Calculated properties

We ran TASK on r²SCAN geometries on InGaZnO4 (R3m) with Ta on 4% of the In sites (4.9×10²⁰ cm⁻³) (crystal with Ga and Zn in separate layers, periodic array of neutral dopants, at the undoped r2SCAN lattice, no spin-orbit coupling) (remark: not checked against measurements) and found that its Fermi level above the conduction band edge (undoped host with as many electrons in jellium) is 1.061 eV.
We ran ωB97M-V/SMD//B3LYP-D4 on H3O⁺-assisted cleavage of the Si–Ge bond by HF in water for the Si(GeH3)2(OH)-GeH3 cluster model of SiGe (explicit solvation by 3 extra waters, 1 molar etchant in preassociated form, associative channel) (remark: this method missed its lab check; the change with temperature is unreliable; ωB97M-V's barriers for Ge and SiGe are far above those from measured etch rates) and found that its Gibbs energy barrier at 80 °C (largest rise from the reactants or any minimum reached first) is 114.0 kJ/mol and its log10 of the Eyring rate per bond in s⁻¹ (80 °C, 1 mol/L of preassociated etchant) is -4.0.
We ran r²SCAN on an In atom (bonded to 5 O; 3.19 Å from the defect) at an O vacancy holding two H (charge +2; as one H on metal and a hydroxyl; the missing O was bonded to 2 In and 2 Zn; nearest metals Zn at 2.2 Å, In at 2.2 Å, Zn at 2.3 Å, In at 2.6 Å and In at 2.9 Å) in amorphous indium-zinc oxide (2:1 In:Zn) (remark: not checked against measurements; a learned potential made the glass; includes a lasting rearrangement of the glass; without the cell's charged background, about 0.2 eV higher per unit of positive charge; with the core hole its sign may differ) and found that its initial-state In 1s binding-energy shift (relative to its element's mean in the defect-free film) is 0.05 eV and its initial-state In 1s binding-energy shift (relative to the same atom without the defect) is -0.06 eV.
When the etch step (*O)3Si(OSi(CH3)3) + HF(g) + HF(g) → (*O)2SiF(OSi(CH3)3) + *OH + HF(g) (HF breaking the Si-O back bond, with a second HF as the proton's relay) on SiO2 (amorphous) with 2.1 × 10¹⁴ OSiMe3/cm² and 2.1 × 10¹⁴ OH/cm² (at the silicon atom originally bound to oxygen at 1.60, 1.60, 1.66 and 1.66 Å, with the 1.66 Å bond being cleaved, 1.45 nm² slab model) is calculated with HSE06-D3(BJ)//r²SCAN+rVV10 with a CCSD(T) cluster correction (remark: r2SCAN+rVV10 missed its lab check on barriers; one patch of a glass that a learned potential made; one site of one small amorphous model; the reference surface relaxed to a lower form), the activation barrier (from the adsorbed state) is 1.18 eV, the transition-state energy (relative to the separated reactants) is 0.32 eV and the reverse barrier (from the adsorbed products) is 1.56 eV.
When P_i in 3C-SiC (space group F-43m) (q = +1, defect density 1×10²⁰ cm⁻³, without phonon-carrier scattering) is calculated with r²SCAN + T-matrix and Boltzmann transport (remark: this method missed its lab check on dopants that give free carriers; the defect's scattering is probably a little low; may not be converged in the phonon mesh), the lattice thermal conductivity at 200 K is 257 W/(m K), the lattice thermal conductivity at 400 K is 148 W/(m K) and the lattice thermal conductivity at 600 K is 108 W/(m K).
We ran RPBE//r²SCAN+rVV10 on the reaction Si-H* + CoCp2 → Si-C5H5* + CoH(C5H5) (ligand's swap with surface hydrogen) on H-covered Si(100)-(2×1) at 1 ML (one H per dimer atom) (periodic surface cell, 1.18 nm²) (remark: not checked against measurements) and found that its adsorption energy before reaction (negative if bound) is 0.27 eV, its reaction energy (from the separated reactants to the separated products) is 2.28 eV, its reaction energy (from the separated reactants to the separated products, at the best site found) is 2.34 eV, its reaction energy (from the separated reactants to the adsorbed products, before desorption) is 1.44 eV and its desorption energy of the gaseous product is 0.84 eV.
We ran PBE0-D3(BJ)//ωB97X-D3(BJ) on the reaction Hf(N(CH3)2)4(g) + SiHCl3(g) → Hf(N(CH3)2)3(SiCl3)(g) + HN(CH3)2(g) (remark: not checked against measurements) and found that its reaction enthalpy at 298 K is 33.3 kJ/mol.
We ran LAK on r²SCAN geometries on an In atom (bonded to 5 O; 3.94 Å from the defect) at an O vacancy (charge +2; the missing O was bonded to 3 In; nearest metals In at 2.3 Å, In at 2.6 Å, Ga at 2.9 Å, In at 3.3 Å and Ga at 3.4 Å) in amorphous In-Ga oxide (In:Ga = 2:1) (remark: such values missed their lab check, which had only other elements; a learned potential made the glass) and found that its quadrupole coupling C_Q of ¹¹⁵In is 112 MHz.
When the oxidative addition reaction Ir(CH2CHCH2)(CO)2 + CH4 → IrH(CH2CHCH2)(CH3)(CO)2 in the gas phase is calculated with CCSD(T)//ωB97X-D3(BJ) (remark: the same calculation in ωB97M-V missed its lab check on activation energies; its basis overbinds saddles with such heavy atoms, so the barrier is probably too low), the activation enthalpy at 298 K (from separated reactants, singlet path) is 126.3 kJ/mol.
We ran harmonic transition-state theory on rev-vdW-DF2 on the elementary step CH3OH(ad) → CH3O(ad) + H(ad) on acac-modified Mo(321) (ligand density 1.8 nm⁻²) (1.67 nm² cell, acac: acetylacetonate) (remark: this method missed its lab check on clean surfaces' barriers; the layer has a lower arrangement that the search missed) and found that its log10 of the forward rate constant in s⁻¹ (200 °C) is 11.0, its log10 of the forward rate constant in s⁻¹ (300 °C) is 11.3, its log10 of the forward rate constant in s⁻¹ (400 °C) is 11.6 and its log10 of the backward rate constant in s⁻¹ (300 °C, per site at unit coverages) is -5.7.
When the Ge_Y-N_O complex in cubic Y2O3 (space group Ia-3) (charge +3, spin 1/2, on the Y site with 6 O at a mean 2.28 Å, about C1 symmetry, nucleus: Y with 6 O at 2.18 to 2.42 Å, 3.3 Å from the atom with the most spin) is calculated with HSE06 (remark: the isotropic part lacks core polarization), the principal ⁸⁹Y hyperfine value (smallest in size) is -5.13 MHz, the principal ⁸⁹Y hyperfine value (middle in size) is -5.18 MHz and the principal ⁸⁹Y hyperfine value (largest in size) is -8.56 MHz.
We ran PBE0-D3(BJ) on r²SCAN+rVV10 geometries on the reaction Zr-O + CH3OH → Zr-OCH3 + H-O of one molecule with one Zr-O bond in vitreous ZrO2 (single typical site: bond length 2.05 Å, Zr under attack with 6 O neighbors, departing O with 3 Zr neighbors and angles to the bond of 99° and 125°) (remark: a learned potential made the glass) and found that its computed gap of the cell at Γ (before the molecule comes) is 5.81 eV.
We ran PBEsol + spin-orbit coupling + Landauer transport on the silicon-containing [1-10] symmetric tilt boundary Σ11(113) in bcc tungsten (solute in place of W, solute density per area 1.0 nm⁻²) (remark: the same calculation in r2SCAN missed its lab check on pure metals' clean boundaries; may not be converged) and found that its specific resistance added to the clean boundary's is 0.020 fΩ m², its specific resistance is 1.55 fΩ m², its mean electron reflection probability is 55.3 % and its Landauer conductance per area is 0.3575 ×10¹⁵ S/m².
We ran ωB97X-D3(BJ) on MoO2I2 + Si2Cl6 → MoO2(SiCl3)I + SiCl3I (silylation, gas phase) and found that its Si-I distance (new bond in the second product) is 2.39 Å, its Si-I Mayer bond order (new bond in the second product) is 1.24 and its Hirshfeld charge on the Si in the second product is 0.29 e.
We ran optB88-vdW//rev-vdW-DF2 on Ir(100) with an adlayer of C atoms (cell cross-section 1.19 nm^2) and found that its mean formation energy per adsorbate (0.8 per nm², against CH4(g) and H2(g)) is 1.00 eV, its mean formation energy per adsorbate (3.4 per nm², against CH4(g) and H2(g)) is 1.01 eV, its mean formation energy per adsorbate (5.0 per nm², against CH4(g) and H2(g)) is 1.09 eV and its mean formation energy per adsorbate (6.7 per nm², against CH4(g) and H2(g)) is 1.14 eV.
We ran LAK ΔSCF on r²SCAN geometries on an In atom (neighbours O at 2.07, 2.13, 2.18 and 2.19 Å; H at 1.86 Å; nearest metal In at 3.18 Å; 1.86 Å from the defect) at an O vacancy holding two H (charge +2; as one H on metal and a hydroxyl; the missing O was bonded to 3 In; nearest metals In at 2.0 Å, In at 2.1 Å, In at 2.3 Å, Zn at 3.4 Å and In at 3.6 Å) in amorphous indium-zinc oxide (5:1 In:Zn) (remark: not checked against measurements; a learned potential made the glass; without the cell's charged background, about 0.2 eV higher per unit of positive charge) and found that its core-level In 3d binding-energy shift (relative to its element's mean in the defect-free film) is 0.51 eV.
When AlH adsorbed on the ZrAl3(110) surface, D0₂₃ structure, Al-terminated is calculated with optB88-vdW//rev-vdW-DF2 (remark: the same calculation in rev-vdW-DF2 missed its lab check), the formation energy (against Al(s) and H2(g)) is -0.09 eV.
When In_Hf in HfZrO4 (space group Cmmm) is calculated with HSE06 (remark: the host's gap may be too narrow; not checked against measurements), the transition level above valence band (+1/-1) is 0.55 eV and the transition level below conduction band (+1/-1) is 4.81 eV.
When the first transition state in the aqueous cleavage of the Si-O bond of Si(OH)2-O in the ring Si(OH)2O(SiH2O) (a cluster model of strained SiO2) by HF with HCl (3 further explicit waters, etchant at 1 mol/L, its parts already together, associative path; at this point: Si-F forms) is calculated with B3LYP-D4/C-PCM, the Si-O distance (bond to the leaving group) is 1.684 Å, the magnitude of the imaginary frequency is 100 cm-1, the Si-F distance (forming bond) is 2.518 Å and the angle between the forming bond and the bond to the leaving group is 170 degrees.
When an O atom (bonded to 4 Zn; to 5 Zn without the defect; 3.24 Å from the defect) at an O vacancy (charge 0; the missing O was bonded to 1 Ga and 2 Zn; nearest metals Zn at 1.6 Å, Zn at 1.6 Å, Ga at 2.4 Å, Zn at 2.7 Å and Zn at 2.8 Å) in amorphous gallium-zinc oxide (1:5 Ga:Zn) is calculated with r²SCAN (remark: not checked against measurements; a learned potential made the glass; with the core hole its sign may differ), the initial-state O 1s binding-energy shift (relative to its element's mean in the defect-free film) is -0.39 eV and the initial-state O 1s binding-energy shift (relative to the same atom without the defect) is 0.11 eV.
We ran PBEsol on HSE06 geometries on Os_Al in wurtzite AlN (charge +2, spin 1/2, about Cs symmetry, nucleus: Al with 4 N at 1.85 to 1.97 Å, 3.15 Å from the atom with the most spin, mean of 2 alike) (remark: the isotropic part lacks core polarization) and found that its isotropic ²⁷Al hyperfine coupling a is 14.1 MHz and its axial ²⁷Al hyperfine coupling b (A∥ = a + 2b) is 2.29 MHz.
We ran harmonic transition-state theory on optB88-vdW//rev-vdW-DF2 on the transfer of one hydrogen atom from CH3CH(CH3)NC(CH3)N* to the surface, leaving CH3C(CH3)NC(CH3)N*, on Al/Ni-terminated NiAl(110) at an initial coverage of 12.8 Al* per nm² (cell cross-section 0.94 nm^2) (remark: the same calculation in rev-vdW-DF2 missed its lab check on clean surfaces' barriers; the surface itself rearranges) and found that its log10 of the forward rate constant in s⁻¹ (200 °C) is -2.1, its log10 of the forward rate constant in s⁻¹ (300 °C) is 0.5, its log10 of the forward rate constant in s⁻¹ (400 °C) is 2.3 and its log10 of the backward rate constant in s⁻¹ (300 °C, per site at unit coverages) is 9.4.
When a Si dangling bond (backed by three C) with added S near the interface of nitrided SiO2 on the polar faces of 4H-SiC (0.7 Å into the 4H-SiC from interface 1 (4H-SiC Si face (0001), SiO2 nitrided)) is calculated with HISS (remark: one site in one model; a lower structure may be missing; the passivant also bonds to other atoms; its depth differs with its charge; the same calculation in HSE06 missed its lab check), the transition level above valence band of 4H-SiC (+1/0) is 0.84 eV.
We ran PBEsol ΔSCF on r²SCAN+rVV10 geometries on a Hf atom (bonded to 4 N, and to O of the surface) of intact adsorbed Hf(NMe2)4 on (-111)-oriented monoclinic HfO2 with a hydroxylated surface holding 2.3 terminal OH, 2.3 bridged OH and 2.3 H2O per square nanometre (coverage 0.76 × 10¹⁴ cm⁻²) (remark: its lab check passed, but had no case like this; its calibration, in a metal, may not carry over; at best metastable, as a reacted form is lower; a bond of the surface opens; less sure for a transition metal in a compound) and found that its core-level Hf 4f7/2 binding energy (from the vacuum level of the adsorbate-free surface, calibrated to one measured line) is 19.88 eV.
When an O atom (bonded to 2 Ga and 2 Zn; 3.78 Å from the defect) at an O vacancy with one H 2.5 Å away (charge -1; as H on metal; the missing O was bonded to 2 In and 2 Zn; the metals nearest to the vacant site are In at 1.7 Å, Zn at 1.8 Å, In at 2.1 Å, Zn at 2.3 Å and Ga at 3.4 Å) in reduced-density amorphous InGaZnO4 (ρ = 5.24 g cm⁻³) is calculated with LAK on r²SCAN geometries (remark: such values missed their lab check; a learned potential made the glass; it may ionize in a larger cell; metals trap two of the electrons, and in HSE06 such forms are almost never as stable as charge +1), the quadrupole coupling C_Q of ¹⁷O is -2.84 MHz.
We ran LAK on r²SCAN geometries on a Ga atom (with a share of the trapped electrons; neighbours O at 1.90, 1.90 and 1.91 Å; nearest metal Ga at 2.41 Å; 1.65 Å from the defect) at an O vacancy holding one H (charge -1; as H on metal; the missing O was bonded to 3 Ga; nearest metals Ga at 1.7 Å, Ga at 1.7 Å, Ga at 2.0 Å, Ga at 3.3 Å and Ga at 3.3 Å) in amorphous Ga2O3 (remark: such values missed their lab check; a learned potential made the glass; metals trap two of the electrons) and found that its quadrupole coupling C_Q of ⁷¹Ga is -28.2 MHz and its field-gradient asymmetry η is 0.61.
When the Mg_C-N_C complex in diamond (C) (charge state +1, S = 1, approximately C_3v symmetry) is calculated with r²SCAN on HSE06 geometries (remark: such values missed their lab check; not corrected for spin contamination), the zero-field splitting D (spin-spin part only) is 2122 MHz and the size of the zero-field splitting E (spin-spin part only) is 0.00 MHz.
When a C atom (bonded to 3 H and C; 2.8 Å above the adsorbate-free surface's top heavy atom; one of 2 alike) of intact adsorbed Mo(NtBu)2(NMe2)2 on Ru(0001) with a quarter monolayer of atomic oxygen adsorbed at hcp hollows in a (2×2) arrangement (coverage 0.57 × 10¹⁴ cm⁻²) is calculated with r²SCAN+rVV10, the bond length C-H is 1.09 Å and the bond length C-C is 1.53 Å.
We ran HISS on amorphous In2O3 (in cells of 150 atoms) (remark: a learned potential made the glass; larger cells give narrower gaps) and found that its computed gap with tail states is 2.80 eV.
When an extra Co atom in amorphous Ta3N5 (Fermi level at mid-gap) is calculated with r²SCAN (remark: not checked against measurements; a learned potential made the glass), the most stable charge state is 2 e.
We ran r²SCAN+rVV10 with HSE06 band edges on Co on Cd's site in Mg3CdTe4 (space group P-43m) (an ordered alloy, with the pure elements as reservoirs) (remark: not checked against measurements) and found that its formation energy with Fermi level in mid gap is 1.35 eV and its most stable charge with Fermi level in mid gap is 0.00 e.
When B_i in zinc-blende GaAs (space group F-43m) (charge state +1) is calculated with r²SCAN + T-matrix (remark: not checked against measurements; the defect's scattering is probably a little low; a charged defect's resonance can depend on the cell's size), the lowest resonant phonon-scattering frequency (sharp or broad, from the scattering phase shifts) is 1.8 THz.